First-principles data

| formula | case | theory | remark | result |
|---|---|---|---|---|
| reaction SiCl* + H* → HCl* + Si* on Si-terminated TiSi(210) (axes b < c < a) | - | harmonic transition-state theory on optB88-vdW//rev-vdW-DF2 | the same calculation in rev-vdW-DF2 missed its lab check on barriers; only an estimate, as no saddle converged | log10 of the forward rate constant in s⁻¹ (200 °C, per site at unit coverages) -2.0; log10 of the forward rate constant in s⁻¹ (300 °C, per site at unit coverages) 0.6; log10 of the forward rate constant in s⁻¹ (400 °C, per site at unit coverages) 2.5; log10 of the backward rate constant in s⁻¹ (300 °C, per site at unit coverages) 8.5 |
| O-transfer step from adsorbed HCOO to the Mo(321) surface, HCOO* → HCO* + O* | - | harmonic transition-state theory on optB88-vdW//rev-vdW-DF2 | the same calculation in rev-vdW-DF2 missed its lab check on barriers | log10 of the forward rate constant in s⁻¹ (200 °C) 8.7; log10 of the forward rate constant in s⁻¹ (300 °C) 9.3; log10 of the forward rate constant in s⁻¹ (400 °C) 9.8; log10 of the backward rate constant in s⁻¹ (300 °C, per site at unit coverages) -0.9 |
| SiClF3(ads) → SiClF2(ads) + F(ads) on Si-terminated PtSi(011) (axes b < a < c) | - | harmonic transition-state theory on optB88-vdW//rev-vdW-DF2 | the same calculation in rev-vdW-DF2 missed its lab check on barriers | log10 of the forward rate constant in s⁻¹ (200 °C) 2.3; log10 of the forward rate constant in s⁻¹ (300 °C) 4.0; log10 of the forward rate constant in s⁻¹ (400 °C) 5.2; log10 of the backward rate constant in s⁻¹ (300 °C, per site at unit coverages) -5.2; log10 of the reaction probability per collision from the gas (300 °C) -8.8 |
| Cl atom transfer from adsorbed SiCl2F to the Si-terminated TaSi2(10-12) surface, leaving SiClF* | - | harmonic transition-state theory on rev-vdW-DF2 | this method missed its lab check on barriers | log10 of the forward rate constant in s⁻¹ (200 °C) 10.9; log10 of the forward rate constant in s⁻¹ (300 °C) 11.2; log10 of the forward rate constant in s⁻¹ (400 °C) 11.4; log10 of the backward rate constant in s⁻¹ (300 °C, per site at unit coverages) 9.5 |
| CH3CHC(O)CHCHCHCH* + O* -> CH2CHC(O)CHCHCHCH* + OH* on Ni (111) | - | harmonic transition-state theory on RPBE//rev-vdW-DF2 | close to its periodic image, so may depend on the cell's size | log10 of the forward rate constant in s⁻¹ (200 °C, per site at unit coverages) 1.8; log10 of the forward rate constant in s⁻¹ (300 °C, per site at unit coverages) 3.7; log10 of the forward rate constant in s⁻¹ (400 °C, per site at unit coverages) 5.1; log10 of the backward rate constant in s⁻¹ (300 °C, per site at unit coverages) 5.2 |
| CCC* → C2* + C* on Si-terminated tetragonal WSi2(112) | - | harmonic transition-state theory on RPBE//rev-vdW-DF2 | the surface itself rearranges | log10 of the forward rate constant in s⁻¹ (200 °C) -7.3; log10 of the forward rate constant in s⁻¹ (300 °C) -3.8; log10 of the forward rate constant in s⁻¹ (400 °C) -1.2; log10 of the backward rate constant in s⁻¹ (300 °C, per site at unit coverages) 4.2 |
| Ta(NH3)Br* → TaBr* + NH3* on the N-terminated ε-TaN(10-11) surface | - | harmonic transition-state theory on r2SCAN+rVV10//rev-vdW-DF2 | the same calculation in rev-vdW-DF2 missed its lab check on barriers; the barrier may be too low, as DFT didn't follow the whole path; the saddle is mainly another motion than the bond's breaking | log10 of the forward rate constant in s⁻¹ (200 °C) 8.9; log10 of the forward rate constant in s⁻¹ (300 °C) 9.5; log10 of the forward rate constant in s⁻¹ (400 °C) 9.9; log10 of the backward rate constant in s⁻¹ (300 °C, per site at unit coverages) 6.3 |
| reaction Rh(EtCp)(chd)* + O* → Rh(cyclo[C(CHCH3)CHCHCHCH])(chd)* + OH* on Rh(111) | chd: 1,3-cyclohexadiene | harmonic transition-state theory on r2SCAN+rVV10//rev-vdW-DF2 | the same calculation in rev-vdW-DF2 missed its lab check on barriers; the slab's lower magnetic state isn't used | log10 of the forward rate constant in s⁻¹ (200 °C, per site at unit coverages) 2.5; log10 of the forward rate constant in s⁻¹ (300 °C, per site at unit coverages) 4.3; log10 of the forward rate constant in s⁻¹ (400 °C, per site at unit coverages) 5.7; log10 of the backward rate constant in s⁻¹ (300 °C, per site at unit coverages) -13.5 |
| loss of one H atom from adsorbed CH3CH(CH2)CH3 to the surface, forming CH3C(CH2)CH3* and H*, on Al-terminated CuAl2(001) (θ phase) | - | harmonic transition-state theory on r2SCAN+rVV10//rev-vdW-DF2 | the same calculation in rev-vdW-DF2 missed its lab check on barriers | log10 of the forward rate constant in s⁻¹ (200 °C) 4.0; log10 of the forward rate constant in s⁻¹ (300 °C) 5.6; log10 of the forward rate constant in s⁻¹ (400 °C) 6.7; log10 of the backward rate constant in s⁻¹ (300 °C, per site at unit coverages) 6.5 |
| the reaction (Cp)* → cyclo[CCHCHCHCH]* + H* on Si-terminated CoSi2(111) precovered with 16.1 Si per nm² | 1.12 nm² cell | harmonic transition-state theory on RPBE//rev-vdW-DF2 | the barrier may be too high, as the path starts above the reactants' lowest state | log10 of the forward rate constant in s⁻¹ (200 °C) 0.8; log10 of the forward rate constant in s⁻¹ (300 °C) 3.1; log10 of the forward rate constant in s⁻¹ (400 °C) 4.8; log10 of the backward rate constant in s⁻¹ (300 °C, per site at unit coverages) 3.3 |
| AlH2(CH3)_ad → AlH(CH3)_ad + H_ad on Al-terminated γ-TiAl (110) | - | harmonic transition-state theory on optB88-vdW//rev-vdW-DF2 | the same calculation in rev-vdW-DF2 missed its lab check on barriers | log10 of the forward rate constant in s⁻¹ (200 °C) 12.3; log10 of the forward rate constant in s⁻¹ (300 °C) 12.3; log10 of the forward rate constant in s⁻¹ (400 °C) 12.3; log10 of the backward rate constant in s⁻¹ (300 °C, per site at unit coverages) 8.9; log10 of the reaction probability per collision from the gas (300 °C) 0.0 |
| the reaction CH3N(C)CH3* + O* → CH3N(C)CH2* + OH* on Ru(0001) | - | harmonic transition-state theory on optB88-vdW//rev-vdW-DF2 | the same calculation in rev-vdW-DF2 missed its lab check on barriers | log10 of the forward rate constant in s⁻¹ (200 °C, per site at unit coverages) -3.7; log10 of the forward rate constant in s⁻¹ (300 °C, per site at unit coverages) -0.7; log10 of the forward rate constant in s⁻¹ (400 °C, per site at unit coverages) 1.4; log10 of the backward rate constant in s⁻¹ (300 °C, per site at unit coverages) 5.8 |
| the reaction PF3* → PF2* + F* on Al/Co-terminated CoAl(110) | - | harmonic transition-state theory on RPBE//rev-vdW-DF2 | - | log10 of the forward rate constant in s⁻¹ (200 °C) 4.0; log10 of the forward rate constant in s⁻¹ (300 °C) 5.6; log10 of the forward rate constant in s⁻¹ (400 °C) 6.7; log10 of the backward rate constant in s⁻¹ (300 °C, per site at unit coverages) 3.1; log10 of the reaction probability per collision from the gas (300 °C) -0.3 |
| SiH3CH2CHCH2(ads) → SiH2CH2CHCH2(ads) + H(ads) on Si-terminated IrSi(011) (axes b < a < c) | - | harmonic transition-state theory on r2SCAN+rVV10//rev-vdW-DF2 | the same calculation in rev-vdW-DF2 missed its lab check on barriers; a pose with a barely broken bond is lower; it probably has a faster way to split | log10 of the forward rate constant in s⁻¹ (200 °C) 9.5; log10 of the forward rate constant in s⁻¹ (300 °C) 9.9; log10 of the forward rate constant in s⁻¹ (400 °C) 10.1 |
| decomposition of adsorbed CH2C(CH2)N to adsorbed CH2CN and CH2 over Ni/Si-terminated NiSi(111) with 13.0 preadsorbed silicon atoms per square nanometer | A = 1.16 nm² | harmonic transition-state theory on RPBE//rev-vdW-DF2 | the surface itself rearranges | log10 of the forward rate constant in s⁻¹ (200 °C) -12.8; log10 of the forward rate constant in s⁻¹ (300 °C) -8.3; log10 of the forward rate constant in s⁻¹ (400 °C) -5.1; log10 of the backward rate constant in s⁻¹ (300 °C, per site at unit coverages) -7.2 |
| H-transfer step from adsorbed CH3CO to the W(110) surface, CH3CO* → CH2CO* + H* | - | harmonic transition-state theory on rev-vdW-DF2 | this method missed its lab check on barriers | log10 of the forward rate constant in s⁻¹ (200 °C) 9.3; log10 of the forward rate constant in s⁻¹ (300 °C) 9.8; log10 of the forward rate constant in s⁻¹ (400 °C) 10.2; log10 of the backward rate constant in s⁻¹ (300 °C, per site at unit coverages) 7.4 |
| the reaction Al(C2H5)* + H* → Al* + C2H6* on Al/Sc-terminated Al3Sc(111) | - | harmonic transition-state theory on RPBE//rev-vdW-DF2 | - | log10 of the forward rate constant in s⁻¹ (200 °C, per site at unit coverages) -8.0; log10 of the forward rate constant in s⁻¹ (300 °C, per site at unit coverages) -4.3; log10 of the forward rate constant in s⁻¹ (400 °C, per site at unit coverages) -1.7; log10 of the backward rate constant in s⁻¹ (300 °C, per site at unit coverages) -3.1 |
| the reaction Ir(acac)3* → Ir(CH3C(O)CC(CH3)O)(acac)2* + H* on Ir(211) | acac: acetylacetonate | harmonic transition-state theory on rev-vdW-DF2 | this method missed its lab check on barriers | log10 of the forward rate constant in s⁻¹ (200 °C) 6.8; log10 of the forward rate constant in s⁻¹ (300 °C) 7.7; log10 of the forward rate constant in s⁻¹ (400 °C) 8.3; log10 of the backward rate constant in s⁻¹ (300 °C, per site at unit coverages) -7.6; log10 of the reaction probability per collision from the gas (300 °C) 0.0 |
| I-transfer step from adsorbed SiHI to the Cu(111) surface, SiHI* → SiH* + I* | - | harmonic transition-state theory on r2SCAN+rVV10//rev-vdW-DF2 | the same calculation in rev-vdW-DF2 missed its lab check on barriers | log10 of the forward rate constant in s⁻¹ (200 °C) 12.3; log10 of the forward rate constant in s⁻¹ (300 °C) 12.2; log10 of the forward rate constant in s⁻¹ (400 °C) 12.2; log10 of the backward rate constant in s⁻¹ (300 °C, per site at unit coverages) 7.1 |
| reaction AlH3(N(CH3)3)* → AlH2(N(CH3)3)* + H* on Al/Ni-terminated NiAl(110) precovered with 2.4 acac per nm² | 1.64 nm² cell, acac: acetylacetonate | harmonic transition-state theory on rev-vdW-DF2 | this method missed its lab check on clean surfaces' barriers; may be too fast, as any rise to the separated fragments isn't counted | log10 of the forward rate constant in s⁻¹ (200 °C) 11.2; log10 of the forward rate constant in s⁻¹ (300 °C) 11.6; log10 of the forward rate constant in s⁻¹ (400 °C) 11.8; log10 of the reaction probability per collision from the gas (300 °C, if the layer doesn't block it) 0.0 |
| O atom transfer from adsorbed MoOI to the Si-terminated Mo3Si(110) surface, leaving MoI* | - | harmonic transition-state theory on r2SCAN+rVV10//rev-vdW-DF2 | the same calculation in rev-vdW-DF2 missed its lab check on barriers | log10 of the forward rate constant in s⁻¹ (200 °C) 1.5; log10 of the forward rate constant in s⁻¹ (300 °C) 3.5; log10 of the forward rate constant in s⁻¹ (400 °C) 5.0; log10 of the backward rate constant in s⁻¹ (300 °C, per site at unit coverages) 8.1 |
| Mo(NH2)Cl4* → Mo(HCl)(NH)Cl3* on the Mo/N-terminated β-Mo2N(001) surface | - | harmonic transition-state theory on rev-vdW-DF2 | this method missed its lab check on barriers | log10 of the forward rate constant in s⁻¹ (200 °C) -1.9; log10 of the forward rate constant in s⁻¹ (300 °C) 0.8; log10 of the forward rate constant in s⁻¹ (400 °C) 2.7; log10 of the backward rate constant in s⁻¹ (300 °C) 10.0 |
| CH3CH2CH2CH2(a) → CH3CH2CH2CH(a) + H(a) on CoSi(100)-Co/Si | - | harmonic transition-state theory on rev-vdW-DF2 | this method missed its lab check on barriers | log10 of the forward rate constant in s⁻¹ (200 °C) 7.9; log10 of the forward rate constant in s⁻¹ (300 °C) 8.7; log10 of the forward rate constant in s⁻¹ (400 °C) 9.3; log10 of the backward rate constant in s⁻¹ (300 °C, per site at unit coverages) 11.7 |
| the reaction Ir(PF3)4* → Ir(PF3)3* + PF3* on Al/Ir-terminated IrAl(110) | - | harmonic transition-state theory on RPBE//rev-vdW-DF2 | the saddle is mainly another motion than the bond's breaking | log10 of the forward rate constant in s⁻¹ (200 °C) 11.0; log10 of the forward rate constant in s⁻¹ (300 °C) 11.2; log10 of the forward rate constant in s⁻¹ (400 °C) 11.3; log10 of the backward rate constant in s⁻¹ (300 °C, per site at unit coverages) -12.4 |